DFT results

[HSE06] B5P2AsBi2 in P1: K0 = 130 GPa